First-principles data

At the vdW-DF3-opt1 level, Ba6ZrSe2S6 in Fm-3m, #225 shows an E_mix (ref. Ba6ZrS8 and Ba6ZrSe8, both Fm-3m) of 16.75 meV per atom.